{"formula": "vanadium iron silicide V2Fe3Si", "sg": "P63/mmc, No. 194", "xc": "PBEsol", "bulk modulus [GPa]": 231}
{"formula": "In5Ga2P4As3", "sg": "Cm", "case": "Si substituting for P (site 3 of 4), 1 in 12", "xc": "HSE06", "computed widest gap near the Fermi level [eV]": 0.472, "computed gap between filled and empty levels [eV]": 0.000}